Simulation summary

| Compound | Space group | System | Method | Result | experimental value |
|---|---|---|---|---|---|
| InGaZnO4 | R3m | -1.5% biaxial strain in the (11-20) plane | DFT-r2SCAN | a-axis length 3.296 Å; unit-cell edge length c 25.42 Å; mass density 6.440 g/cm3; average nearest-neighbour interatomic distance 1.970 Å; minimum first-shell coordination distance d_min of In 2.165 Å; longest In–X distance (X = first-shell neighbor) 2.199 Å | InGaZnO4 (R-3m): density = 6.1 g/cm³ (single crystal, epitaxial film, X-ray reflectivity) |
| Zr₂MoGe₂Si₄ | C2 | at 6 GPa | DFT-r2SCAN | a-axis length 4.855 Å; length of lattice vector b 8.483 Å; unit-cell edge length c 6.708 Å; mass density 6.443 g/cm3; average nearest-neighbour interatomic distance 2.574 Å; ⟨dNN⟩ (Zr site, 10-fold coordination) 2.766 Å | - |